Calculated properties

## Au2 Mg3 Pd2 (I4/mmm), (001) facet
r2SCAN results
electron work function: 4.83 eV

## Cs1 Ni2 Se2 (I4/mmm), (001) facet
PBE results
electron work function: 1.20 eV

## Al1 Y1 (Pm-3m), (211) facet
r2SCAN+rVV10 results
electron work function: 3.19 eV

## delafossite AuAlO2 (R-3m), (01-15) facet
r2SCAN results
electron work function: 5.21 eV

## LiNiIn2 (Fm-3m), (110) surface, no spin
r2SCAN+rVV10 results
electron work function: 3.76 eV

## Heusler Ni2HfGa, (110) facet, spin-restricted
r2SCAN results
electron work function: 4.11 eV

## CuHg3Te4 (P-43m), (100) surface
PBE results
electron work function: 5.01 eV

## La1 Ni4 Sr1 (F-43m), (110) facet, spin-restricted
r2SCAN+rVV10 results
electron work function: 2.30 eV

## Au1 Ca2 Pt1 (Fm-3m), (110) facet
r2SCAN results
electron work function: 2.78 eV

## Al1 Pr1 Si1 (I4_1md), (110) facet
r2SCAN results
electron work function: 3.69 eV

## Ir2 Lu1 Y1 (Fm-3m), (110) facet
r2SCAN results
electron work function: 3.84 eV

## L21 Ni2ZrGa, (110) facet, spin-restricted
PBE results
electron work function: 3.86 eV